Computed values

AlGaMn (Amm2, #38), (001)-oriented surface by DFT-r2SCAN -> surface energy 1.4 J/m2
In3O6V (R3, #146) by r2SCAN+U -> net magnetic moment 0.0 μB/atom
As4Cd2SiSn (I-4, #82) by r2SCAN+rVV10 -> volume 26 Å³/atom
perovskite strontium chromite by DFT-r2SCAN -> shear modulus 114 GPa, Young's modulus 286 GPa
Ga2O6Sr3 (P-1, #2) by DFT-r2SCAN -> formation energy -2.6 eV/atom
CaFeLaO6Ta (Pc, #7) by r2SCAN+U -> formation energy -3.2 eV/atom
S2Tl3 (P2_1/m, #11) by r2SCAN+rVV10 -> bulk modulus 30 GPa
monoclinic indium niobate by DFT-HSE06 -> formation energy -2.3 eV/atom